DFT results

| Crystal | Case | Theory | Remark | ΔBE(Hf 4f7/2) vs. the substrate peak [eV] | Initial-state contribution to the Hf 4f7/2 core-level shift relative to the substrate peak [eV] | Hf 4f7/2 final-state shift vs. the substrate line [eV] |
|---|---|---|---|---|---|---|
| hydroxylated m-HfO$_2$(-111) slab with 2.3 singly coordinated and 2.3 bridge-bonded OH groups per nm² of surface | surface Hf atom (bonded to 6 O, and to Cl of the adsorbate; 1.6 Å below the adsorbate-free surface's top heavy atom; one of 2 alike) beside intact adsorbed HfCl4, θ = 0.76 nm⁻² | r2SCAN ΔSCF on r2SCAN+rVV10 geometries | its lab check passed, but had no case like this; partly dissociated, with a bond stretched by over 18%; at best metastable, as a reacted form is lower; a bond of the surface opens; less sure for a transition metal in a compound | 0.18 | 0.12 | 0.06 |